First-principles data

Si(111) covered by 1 ML H (one per top Si atom), etch step (*Si)3SiH + HF(g) → (*Si)2SiHF + *SiH (HF breaking the Si-Si back bond), 1.15 nm² supercell by transition-state theory on ωB97M-V//r2SCAN+rVV10 (remark: r2SCAN+rVV10 missed its lab check on barriers) => log10 of the rate in s⁻¹ at which a free site reacts over the barrier with the gas at 1 Torr, 25 °C -28.3, log10 of the rate in s⁻¹ at which a free site reacts over the barrier with the gas at 1 Torr, 250 °C -14.8, log10 of the rate in s⁻¹ at which a free site reacts over the barrier with the gas at 1 Torr, 600 °C -7.4
amorphous indium gallium zinc oxide with an atomic ratio of In:Ga:Zn = 2:1:2, O atom (neighbours Ga at 1.97 Å (which has 3 O), Zn at 2.01 Å (4 O), In at 2.15 Å (4 O), In at 2.32 Å (6 O); 2.5 Å from the defect) at an O vacancy (charge 0; the missing O was bonded to 1 In, 1 Ga and 1 Zn; nearest metals Ga at 1.5 Å, Zn at 1.6 Å, In at 2.2 Å, Zn at 3.3 Å and Zn at 3.4 Å), spectrum broadened by 1 eV, photon energies calibrated using the experimental ZnO peak by r2SCAN with half a core hole (remark: such values missed their lab check; a learned potential made the glass) => oxygen K-edge photoabsorption onset (defined by σ reaching 0.25 Mb) 530.72 eV, E_centroid (O K-edge XAS, 528–548 eV) 538.36 eV, oxygen K-edge absorption peak energy (1st of 3 peaks) 531.4 eV, O K-edge NEXAFS peak energy (2nd peak out of 3) 535.2 eV, oxygen K-edge NEXAFS peak position (3rd peak out of 3) 537.7 eV
beta-Si3N4 (space group P63/m), Fe on Si's site, net spin 5 μB at charge -1 and 4 μB at charge -2 by r2SCAN (remark: such values missed their lab check) => emission FWHM at 0 K for electron capture in charge state -1 0.52 eV, 0 K emission peak width (FWHM) for capture of a VBM hole by the -2 charge state 0.54 eV
gas-phase dissociative ionization e⁻ + AlMe(NMe3) → AlMe⁺ + NMe3 + 2 e⁻ by PBE0-D3(BJ)//ωB97X-D3(BJ) (remark: not checked against measurements) => thermodynamic energy threshold E_thr at 0 K 8.23 eV
β-ZrF₄(100) surface, reaction Zr* + 4 F* + 2 HCl(g) → Zr vacancy + ZrF2Cl2(g) + 2 HF(g) at a top Zr atom (originally bonded to 6 F), 1.54 nm² supercell by rev-vdW-DF2//r2SCAN+rVV10 (remark: r2SCAN+rVV10 missed its lab check on which materials etch) => ΔE_rxn per atom removed (overall reaction) 3.02 eV
Si at the Σ11 (113)[1-10] symmetric tilt grain boundary in fcc Al, substituting on the most compressed Al site, one solute atom per 0.93 nm² by r2SCAN (remark: this method missed its lab check) => segregation energy from substitutional solution in bulk aluminum (negative when the solute is bound) 0.00 eV
H-covered Si(001)-2×1, with its top two layers of Ge, reaction H* + H* → H2(g) (recombinative desorption; both atoms leave one Ge atom) with both atoms from the first of two neighbouring top atoms that aren't dimerised (GeH-H and GeH-H), 2.36 nm² supercell by transition-state theory on rev-vdW-DF2//r2SCAN+rVV10 (remark: r2SCAN+rVV10 missed its lab check on barriers) => log10 k (k in s⁻¹) at 400 °C 2.9, log10 k (k in s⁻¹) at 600 °C 5.4, log10 k (k in s⁻¹) at 800 °C 7.0, log10 k (k in s⁻¹) at 1000 °C 8.1
anatase TiO₂, interstitial manganese atom, in the lowest-energy configuration along its migration path by PBEsol (remark: the supercell may bias an open shell's anisotropy; not checked against measurements) => lowest diagonal component of the elastic dipole tensor in its principal axes, for charge state +3 and a Fermi level at the valence band edge (positive if it swells the crystal) 9.5 eV, middle eigenvalue of the elastic dipole tensor, charge state +3, EF at the valence band maximum (positive for lattice expansion) 16.3 eV, largest principal elastic dipole component, q = +3, Fermi level referenced to and set at the VBM (positive sign for lattice dilation) 17.1 eV